First-principles data

formula; symmetry; case; method; remark; result
vanadium; -; slab model of the (111) surface, about 8 Å thick; HISS; -; density of states within about 0.2 eV of the Fermi energy 0.509 states/eV per atom
Ca2PtAu; P21/m; (110) surface, 10.2 Å film; optB88-vdW; -; density of states within about 0.2 eV of the Fermi energy 0.389 states/eV per atom
HfMn2P2; -; slab model of the (100) surface, about 8 Å thick (on the ordered crystal's own axes); DFT (PBEsol); -; "density of states within about 0.2 eV of the Fermi energy 0.907 states/eV per atom; degree of spin polarisation around EF -26.75 %; maximum site-projected spin moment 1.793 μB"
RuPdAs; F-43m; (110) slab, 12.1 Å film; r2SCAN meta-GGA; -; density of states within about 0.2 eV of the Fermi energy 0.639 states/eV per atom
MoRu2Co; P-6m2; (11-20) surface, 5.4 Å film; WC; -; "density of states within about 0.2 eV of the Fermi energy 1.578 states/eV per atom; degree of spin polarisation around EF -13.99 %; maximum site-projected spin moment 1.866 μB"
Ni3AgSn3; Cm; (010) slab, 8.2 Å film; HISS; -; density of states within about 0.2 eV of the Fermi energy 0.369 states/eV per atom
Cu2SiSe4; I-42m; (101) slab, 14.2 Å film; r2SCAN meta-GGA; -; density of states within about 0.2 eV of the Fermi energy 0.729 states/eV per atom
BaFeSi3; -; slab model of the (100) surface, about 8 Å thick (on the ordered crystal's own axes), with Cu for the outermost Fe; r2SCAN meta-GGA; -; density of states within about 0.2 eV of the Fermi energy 0.471 states/eV per atom
Sr2MgAu; P4/mmm; (110) surface, 8.1 Å film; DFT-LDA; doubtful; density of states within about 0.2 eV of the Fermi energy 0.868 states/eV per atom
V4AlC2P; P-6m2; (11-20) surface, 7.4 Å film; OFR2; -; density of states within about 0.2 eV of the Fermi energy 0.810 states/eV per atom
TaW5Mo4; P4/mmm; (110) surface, 4.5 Å film; HSE06 hybrid DFT; doubtful; density of states within about 0.2 eV of the Fermi energy 0.873 states/eV per atom
Fe4Ni5; -; slab model of the (100) surface, about 11 Å thick ({110} on the underlying cubic axes), with Co for the outermost Fe; DFT (PBEsol); -; "density of states within about 0.2 eV of the Fermi energy 1.016 states/eV per atom; degree of spin polarisation around EF -64.06 %; maximum site-projected spin moment 2.741 μB"
Y4CTe2; C2/m; (001) slab, 14.6 Å film; r2SCAN meta-GGA; -; density of states within about 0.2 eV of the Fermi energy 0.581 states/eV per atom
ZrAgAl; P-6m2; (11-20) surface, 9.0 Å film; HSE06 hybrid DFT; -; density of states within about 0.2 eV of the Fermi energy 0.733 states/eV per atom
Pt2Pd3Cu; P4/mmm; (101) slab, 10.7 Å film; HSE12s; -; density of states within about 0.2 eV of the Fermi energy 0.672 states/eV per atom
YFeIrSi2; I-4m2; (100) slab, 4.0 Å film; N12; -; "density of states within about 0.2 eV of the Fermi energy 0.931 states/eV per atom; degree of spin polarisation around EF -19.39 %; maximum site-projected spin moment 2.249 μB"
Nb8In; I4/mmm; (100) slab, 14.7 Å film; DFT (PBEsol); -; density of states within about 0.2 eV of the Fermi energy 1.132 states/eV per atom
FeB-type HfSi; Pnma; (001) surface, 10.4 Å film; optB86b-vdW; -; density of states within about 0.2 eV of the Fermi energy 0.628 states/eV per atom
BaPdGe; P2_13; (001) slab, 6.7 Å film; DFT (PBEsol); -; density of states within about 0.2 eV of the Fermi energy 0.544 states/eV per atom
ScNi3Ga2; P63/mmc; (10-10) surface, 7.0 Å film; DFT (PBEsol); -; density of states within about 0.2 eV of the Fermi energy 0.789 states/eV per atom
Fe2Pd8Sb; C2/m; (100) slab, 6.7 Å film; DFT (PBEsol); -; "density of states within about 0.2 eV of the Fermi energy 0.720 states/eV per atom; maximum site-projected spin moment 3.372 μB"
Ta3Nb2Au; P4/mmm; -; r2SCAN-L; -; density of states within about 0.2 eV of the Fermi energy 0.944 states/eV per atom
Au5In2; C2/c; (110) slab, 9.6 Å film; HISS; -; density of states within about 0.2 eV of the Fermi energy 0.251 states/eV per atom
MoIr2; -; (001) film, about 11 Å thick ({0001} on the underlying hexagonal axes); HSE06 hybrid DFT; -; density of states within about 0.2 eV of the Fermi energy 0.688 states/eV per atom